DFT results

formula	space group	case	functional	unit-cell parameter a [Å]	unit-cell edge length b [Å]	lattice parameter c [Å]	volumetric mass density [g/cm³]	average nearest-neighbor distance [Å]	shortest center-to-vertex distance in the Mo coordination polyhedron [Å]
TaW4Mo3	Cmmm	+1% uniaxial strain along [010]	DFT-r2SCAN	3.176	4.559	17.86	15.46	2.728	2.716